{"formula": "Pd2CuSn", "sg": "P4/mmm", "xc": "DFT (r2SCAN)", "ratio of the two largest principal plasma energies (smaller/larger)": 0.72, "flat-surface solar absorptance [%]": 36, "visible light transmittance of a film 10 nm thick [%]": 28, "LSPR quality factor −ε′/ε″ (λ = 633 nm)": 0.36, "reflectance (633 nm) [%]": 61, "reflectance difference between polarizations at 633 nm [points]": 12}
{"formula": "Sc2Si3", "sg": "P6/mmm", "xc": "DFT (r2SCAN)", "ratio of the two largest principal plasma energies (smaller/larger)": 1, "flat-surface solar absorptance [%]": 46, "visible light transmittance of a film 10 nm thick [%]": 22, "LSPR quality factor −ε′/ε″ (λ = 633 nm)": 0.00, "reflectance (633 nm) [%]": 52, "reflectance difference between polarizations at 633 nm [points]": 5}
{"formula": "Y4BiTe3", "sg": "Pm-3m", "xc": "DFT (r2SCAN)", "ratio of the two largest principal plasma energies (smaller/larger)": 1, "flat-surface solar absorptance [%]": 53, "visible light transmittance of a film 10 nm thick [%]": 64, "LSPR quality factor −ε′/ε″ (λ = 633 nm)": 0.00, "reflectance (633 nm) [%]": 19, "reflectance difference between polarizations at 633 nm [points]": 0}
{"formula": "lithiated spinel LiTiO2", "xc": "DFT (r2SCAN)", "ratio of the two largest principal plasma energies (smaller/larger)": 1, "flat-surface solar absorptance [%]": 60, "visible light transmittance of a film 10 nm thick [%]": 95, "LSPR quality factor −ε′/ε″ (λ = 633 nm)": 1.15, "reflectance (633 nm) [%]": 51, "imaginary part of the interband dielectric function averaged over 800–2500 nm": 16.8}
{"formula": "Ag3O", "sg": "P-31m", "xc": "r2SCAN+rVV10", "ratio of the two largest principal plasma energies (smaller/larger)": 0.77, "flat-surface solar absorptance [%]": 60, "visible light transmittance of a film 10 nm thick [%]": 34, "LSPR quality factor −ε′/ε″ (λ = 633 nm)": 0.00, "reflectance (633 nm) [%]": 39, "reflectance difference between polarizations at 633 nm [points]": 4}
{"formula": "Mo6O3Br8", "sg": "Pm-3m", "xc": "DFT (r2SCAN)", "ratio of the two largest principal plasma energies (smaller/larger)": 1, "flat-surface solar absorptance [%]": 75, "visible light transmittance of a film 200 nm thick [%]": 26, "LSPR quality factor −ε′/ε″ (λ = 555 nm)": 0.00, "reflectance (555 nm) [%]": 29, "reflectance difference between polarizations at 555 nm [points]": 0}
{"formula": "Li3CaPt2SnBi", "sg": "P-4m2", "xc": "DFT (r2SCAN)", "ratio of the two largest principal plasma energies (smaller/larger)": 1, "flat-surface solar absorptance [%]": 49, "visible light transmittance of a film 10 nm thick [%]": 53, "LSPR quality factor −ε′/ε″ (λ = 633 nm)": 0.00, "reflectance (633 nm) [%]": 28, "reflectance difference between polarizations at 633 nm [points]": 8}
{"formula": "Nb2MoC2Cl2", "sg": "R-3m", "xc": "DFT (r2SCAN)", "ratio of the two largest principal plasma energies (smaller/larger)": 1, "flat-surface solar absorptance [%]": 52, "visible light transmittance of a film 10 nm thick [%]": 34, "LSPR quality factor −ε′/ε″ (λ = 633 nm)": 0.00, "reflectance (633 nm) [%]": 40, "reflectance difference between polarizations at 633 nm [points]": 15}
{"formula": "ScZrN", "sg": "P-6m2", "xc": "r2SCAN+rVV10", "ratio of the two largest principal plasma energies (smaller/larger)": 1, "flat-surface solar absorptance [%]": 47, "visible light transmittance of a film 10 nm thick [%]": 28, "LSPR quality factor −ε′/ε″ (λ = 633 nm)": 0.00, "reflectance (633 nm) [%]": 50, "reflectance difference between polarizations at 633 nm [points]": 9}
{"formula": "Rb3AgAu3", "sg": "Imm2", "xc": "DFT (r2SCAN)", "ratio of the two largest principal plasma energies (smaller/larger)": 0.43, "flat-surface solar absorptance [%]": 53, "LSPR quality factor −ε′/ε″ (λ = 1064 nm)": 0.79, "reflectance (1064 nm) [%]": 60, "reflectance difference between polarizations at 1064 nm [points]": 45}
{"formula": "Ca5Sm2Rh", "sg": "R-3m", "xc": "DFT (r2SCAN)", "ratio of the two largest principal plasma energies (smaller/larger)": 0.96, "flat-surface solar absorptance [%]": 38, "visible light transmittance of a film 10 nm thick [%]": 52, "LSPR quality factor −ε′/ε″ (λ = 633 nm)": 0.74, "reflectance (633 nm) [%]": 57, "reflectance difference between polarizations at 633 nm [points]": 1}
{"formula": "ZnGa3Al2As6", "sg": "P-4m2", "xc": "DFT (r2SCAN)", "ratio of the two largest principal plasma energies (smaller/larger)": 1, "flat-surface solar absorptance [%]": 71, "visible light transmittance of a film 200 nm thick [%]": 27, "LSPR quality factor −ε′/ε″ (λ = 555 nm)": 0.00, "reflectance (555 nm) [%]": 26, "reflectance difference between polarizations at 555 nm [points]": 3}
{"formula": "Zr4C3Cl2", "sg": "P-3m1", "xc": "DFT (r2SCAN)", "ratio of the two largest principal plasma energies (smaller/larger)": 1, "flat-surface solar absorptance [%]": 57, "visible light transmittance of a film 200 nm thick [%]": 1, "LSPR quality factor −ε′/ε″ (λ = 555 nm)": 0.00, "reflectance (555 nm) [%]": 28, "reflectance difference between polarizations at 555 nm [points]": 24}
{"formula": "Ni15Zn4As", "sg": "P4/mmm", "xc": "DFT (r2SCAN)", "ratio of the two largest principal plasma energies (smaller/larger)": 1, "flat-surface solar absorptance [%]": 31, "visible light transmittance of a film 200 nm thick [%]": 0.00, "LSPR quality factor −ε′/ε″ (λ = 555 nm)": 0.70, "reflectance (555 nm) [%]": 68, "reflectance difference between polarizations at 555 nm [points]": 1}
{"formula": "Mg2ZnGa4", "sg": "I4/mmm", "xc": "DFT (r2SCAN)", "ratio of the two largest principal plasma energies (smaller/larger)": 1, "flat-surface solar absorptance [%]": 30, "visible light transmittance of a film 10 nm thick [%]": 11, "LSPR quality factor −ε′/ε″ (λ = 300 nm)": 1.66, "reflectance (300 nm) [%]": 76, "reflectance difference between polarizations at 300 nm [points]": 1}
{"formula": "SnSbTe", "sg": "P4/nmm", "xc": "r2SCAN+rVV10", "ratio of the two largest principal plasma energies (smaller/larger)": 0.57, "flat-surface solar absorptance [%]": 22, "visible light transmittance of a film 10 nm thick [%]": 17, "LSPR quality factor −ε′/ε″ (λ = 633 nm)": 1.15, "reflectance (633 nm) [%]": 80, "reflectance difference between polarizations at 633 nm [points]": 9}
{"formula": "Mg10Ti4TaCO9N5", "sg": "P3m1", "xc": "DFT (r2SCAN)", "ratio of the two largest principal plasma energies (smaller/larger)": 1, "flat-surface solar absorptance [%]": 56, "visible light transmittance of a film 200 nm thick [%]": 7, "LSPR quality factor −ε′/ε″ (λ = 555 nm)": 0.00, "reflectance (555 nm) [%]": 8, "reflectance difference between polarizations at 555 nm [points]": 0}
{"formula": "In2GeTe3", "sg": "Immm", "xc": "DFT (r2SCAN)", "ratio of the two largest principal plasma energies (smaller/larger)": 0.79, "flat-surface solar absorptance [%]": 40, "visible light transmittance of a film 10 nm thick [%]": 14, "LSPR quality factor −ε′/ε″ (λ = 633 nm)": 0.00, "reflectance (633 nm) [%]": 58, "reflectance difference between polarizations at 633 nm [points]": 6}
{"formula": "AlB4", "sg": "P6/mmm", "xc": "DFT (r2SCAN)", "ratio of the two largest principal plasma energies (smaller/larger)": 0.74, "flat-surface solar absorptance [%]": 31, "visible light transmittance of a film 10 nm thick [%]": 74, "LSPR quality factor −ε′/ε″ (λ = 350 nm)": 0.00, "reflectance (350 nm) [%]": 28, "reflectance difference between polarizations at 350 nm [points]": 23}
{"formula": "RhCuAl2", "sg": "Fm-3m", "xc": "DFT (r2SCAN)", "ratio of the two largest principal plasma energies (smaller/larger)": 1, "flat-surface solar absorptance [%]": 32, "visible light transmittance of a film 10 nm thick [%]": 61, "LSPR quality factor −ε′/ε″ (λ = 633 nm)": 1.09, "reflectance (633 nm) [%]": 56, "reflectance difference between polarizations at 633 nm [points]": 0}
{"formula": "Ta3Si2", "sg": "P4/mbm", "xc": "r2SCAN+rVV10", "ratio of the two largest principal plasma energies (smaller/larger)": 1, "flat-surface solar absorptance [%]": 42, "visible light transmittance of a film 10 nm thick [%]": 22, "LSPR quality factor −ε′/ε″ (λ = 633 nm)": 0.03, "reflectance (633 nm) [%]": 56, "reflectance difference between polarizations at 633 nm [points]": 0}
{"formula": "Sc2SiSe", "sg": "Cmcm", "xc": "DFT (r2SCAN)", "ratio of the two largest principal plasma energies (smaller/larger)": 0.77, "flat-surface solar absorptance [%]": 56, "visible light transmittance of a film 200 nm thick [%]": 0.00, "LSPR quality factor −ε′/ε″ (λ = 555 nm)": 0.00, "reflectance (555 nm) [%]": 37, "reflectance difference between polarizations at 555 nm [points]": 17}
{"formula": "WC-type NbN", "sg": "P-6m2", "xc": "DFT (r2SCAN)", "remark": "only rough, in a semimetal", "ratio of the two largest principal plasma energies (smaller/larger)": 1}
{"formula": "Li4ZrGa6Al9", "sg": "R-3m", "xc": "DFT (r2SCAN)", "ratio of the two largest principal plasma energies (smaller/larger)": 1, "flat-surface solar absorptance [%]": 23, "visible light transmittance of a film 10 nm thick [%]": 11, "LSPR quality factor −ε′/ε″ (λ = 532 nm)": 0.80, "reflectance (532 nm) [%]": 75, "reflectance difference between polarizations at 532 nm [points]": 0}
{"formula": "Ni2H", "sg": "Pnnm", "xc": "DFT (r2SCAN)", "ratio of the two largest principal plasma energies (smaller/larger)": 0.92, "flat-surface solar absorptance [%]": 33, "visible light transmittance of a film 10 nm thick [%]": 27, "LSPR quality factor −ε′/ε″ (λ = 633 nm)": 0.50, "reflectance (633 nm) [%]": 62, "reflectance difference between polarizations at 633 nm [points]": 1}
{"formula": "K2Ag2Au", "sg": "Immm", "xc": "r2SCAN+rVV10", "ratio of the two largest principal plasma energies (smaller/larger)": 0.90, "flat-surface solar absorptance [%]": 47, "visible light transmittance of a film 10 nm thick [%]": 53, "LSPR quality factor −ε′/ε″ (λ = 633 nm)": 0.83, "reflectance (633 nm) [%]": 49, "reflectance difference between polarizations at 633 nm [points]": 66}
{"formula": "Sn4Sb2Te", "sg": "R-3m", "xc": "DFT (r2SCAN)", "ratio of the two largest principal plasma energies (smaller/larger)": 0.94, "flat-surface solar absorptance [%]": 20, "visible light transmittance of a film 10 nm thick [%]": 12, "LSPR quality factor −ε′/ε″ (λ = 350 nm)": 2.62, "reflectance (350 nm) [%]": 82, "reflectance difference between polarizations at 350 nm [points]": 2}
{"formula": "C54 TiSi2", "sg": "Fddd", "xc": "DFT (r2SCAN)", "ratio of the two largest principal plasma energies (smaller/larger)": 0.99, "flat-surface solar absorptance [%]": 46, "visible light transmittance of a film 10 nm thick [%]": 23, "LSPR quality factor −ε′/ε″ (λ = 633 nm)": 0.00, "reflectance (633 nm) [%]": 49, "reflectance difference between polarizations at 633 nm [points]": 1}
{"formula": "Li7MgTe2", "sg": "R3m", "xc": "r2SCAN+rVV10", "ratio of the two largest principal plasma energies (smaller/larger)": 1, "flat-surface solar absorptance [%]": 57, "visible light transmittance of a film 10 nm thick [%]": 59, "LSPR quality factor −ε′/ε″ (λ = 633 nm)": 0.00, "reflectance (633 nm) [%]": 32, "reflectance difference between polarizations at 633 nm [points]": 7}
{"formula": "Mg6GaGe2", "sg": "P-62m", "xc": "DFT (r2SCAN)", "ratio of the two largest principal plasma energies (smaller/larger)": 0.44, "flat-surface solar absorptance [%]": 40, "visible light transmittance of a film 10 nm thick [%]": 10, "LSPR quality factor −ε′/ε″ (λ = 633 nm)": 0.00, "reflectance (633 nm) [%]": 58, "reflectance difference between polarizations at 633 nm [points]": 5}
{"formula": "Ta5GaSn2", "sg": "I4/mcm", "xc": "DFT (r2SCAN)", "ratio of the two largest principal plasma energies (smaller/larger)": 0.64, "flat-surface solar absorptance [%]": 45, "visible light transmittance of a film 10 nm thick [%]": 23, "LSPR quality factor −ε′/ε″ (λ = 532 nm)": 0.00, "reflectance (532 nm) [%]": 49, "reflectance difference between polarizations at 532 nm [points]": 1}
{"formula": "MgAl5", "sg": "P63/mmc", "xc": "DFT (r2SCAN)", "ratio of the two largest principal plasma energies (smaller/larger)": 0.94, "flat-surface solar absorptance [%]": 9, "visible light transmittance of a film 10 nm thick [%]": 10, "LSPR quality factor −ε′/ε″ (λ = 633 nm)": 2.90, "reflectance (633 nm) [%]": 92, "reflectance difference between polarizations at 633 nm [points]": 2}